Simulation summary

BaPdSi (space group P213)
functional: phonons alone in r²SCAN, at 300 K
electron MFP at 300 K from r²SCAN: 12.4 nm

hexagonal ZrMoP (space group P-62m)
functional: phonons alone in r²SCAN, at 300 K
electron MFP at 300 K from r²SCAN: 6.0 nm

HfTi3Os4 (space group Im-3m)
functional: phonons alone in r²SCAN, at 300 K
electron MFP at 300 K from r²SCAN: 57.9 nm

rhombohedral LiSrGa3 (space group R-3m)
functional: phonons alone in r²SCAN, at 300 K
electron MFP at 300 K from r²SCAN: 7.3 nm

rhombohedral KSrPd3Au (space group R3m)
functional: phonons alone in r²SCAN, at 300 K
electron MFP at 300 K from r²SCAN: 17.4 nm

rhombohedral BaNi2Ge (space group R-3m)
functional: phonons alone in r²SCAN, at 300 K
electron MFP at 300 K from r²SCAN: 5.7 nm

Au5Cd (space group P-62m)
functional: phonons alone in r²SCAN, at 300 K
electron MFP at 300 K from r²SCAN: 18.1 nm

hexagonal YGa2 (space group P6/mmm)
functional: phonons alone in r²SCAN, at 300 K
electron MFP at 300 K from r²SCAN: 6.1 nm

tetragonal LiGa2Al2 (space group I4/mmm)
functional: phonons alone in r²SCAN, at 300 K
electron MFP at 300 K from r²SCAN: 18.1 nm

tetragonal ThPa3Co4Sn4 (space group I-42m)
functional: phonons alone in r²SCAN, at 300 K
electron MFP at 300 K from r²SCAN: 1.7 nm

AuCu3-type ScIn3 (space group Pm-3m)
functional: phonons alone in r²SCAN, at 300 K
electron MFP at 300 K from r²SCAN: 8.5 nm

MgPt4AlSi (space group P4/mmm)
functional: phonons alone in r²SCAN, at 300 K
electron MFP at 300 K from r²SCAN: 29.7 nm